Computed values

Task: estimate the r²SCAN result for CuZn(SeO3)2 in P21/c.
Answer: formation energy per atom -0.95 eV/atom

Q: What does r²SCAN+U+rVV10 give for VOI in Pmmn?
A: The V 3d electron count per atom (filled states) is 3.2, the mean energy of the filled vanadium 3d states measured from the valence band edge is -2.61 eV, the O 2p electron count per atom (filled states) is 5.0, the mean energy of the filled oxygen 2p states measured from the valence band edge is -4.96 eV, the I 5p electron count per atom (filled states) is 5.3 and the mean energy of the filled iodine 5p states measured from the valence band edge is -2.62 eV.

Q: What does r²SCAN give for tetragonal YNbO4 (yttrium niobate) in I41/amd?
A: The electron effective mass mn* (density of states) is 1.1 mₑ, the CB effective density of states at 300 K is 2.7e+19 cm⁻³, the E_CB2 − E_CB1 is 0.34 eV, the valence-band hole effective mass is 3.0 mₑ, the mdh* is 4.4 mₑ and the valence-band effective DOS at 300 K is 2.3e+20 cm⁻³.

Task: estimate the r²SCAN+rVV10 shifted to the HSE06 gap result for tetragonal CsRbI2 in P4/mmm.
Answer: photon energy at which the direct absorption coefficient reaches 1 μm⁻¹ 4.95 eV, theoretical absorption onset energy minus bandgap 0.20 eV, photon energy at which the direct absorption coefficient reaches 10 μm⁻¹ 5.27 eV, absorption coefficient at 589 nm from direct transitions 0.00 per μm and ideal solar cell efficiency for a 0.5 μm thick absorber with direct absorption only 0.0 %